Computed values

Calculations on Cs2SnI2Cl4 in I4/mmm, no. 139 with HSEsol (remark: without LO-TO splitting) yield a highest phonon wavenumber at q = 0 (without LO–TO splitting) of 292 cm⁻¹. With r²SCANh, we obtain for Cs2Hf2Ge3Ta2O16 in Cmm2, no. 35 (remark: without LO-TO splitting) a highest phonon wavenumber at q = 0 (without LO–TO splitting) of 923 cm⁻¹. Calculations on strontium carbodiimide (SrCN2) in Pnnm, no. 58 with r²SCAN+rVV10 (remark: without LO-TO splitting) yield a highest phonon wavenumber at q = 0 (without LO–TO splitting) of 2080 cm⁻¹. With r2SCAN, we obtain for sodium metathioantimonite (NaSbS2) in R-3m, no. 166 (remark: without LO-TO splitting) a highest phonon wavenumber at q = 0 (without LO–TO splitting) of 258 cm⁻¹. With r²SCAN+U, we obtain for WMoO6 in R-3 (remark: without LO-TO splitting) a highest phonon wavenumber at q = 0 (without LO–TO splitting) of 1033 cm⁻¹. Calculations on CaMn(CO3)2 in P-3, no. 147 with r²SCAN+U (remark: without LO-TO splitting) yield a highest phonon wavenumber at q = 0 (without LO–TO splitting) of 1404 cm⁻¹. Calculations on InWO4 in Cmmm with r²SCAN+U (remark: without LO-TO splitting) yield a highest phonon wavenumber at q = 0 (without LO–TO splitting) of 824 cm⁻¹. Calculations on K2Be2Si3O9 in P21/c with r2SCAN (remark: without LO-TO splitting) yield a highest phonon wavenumber at q = 0 (without LO–TO splitting) of 1167 cm⁻¹.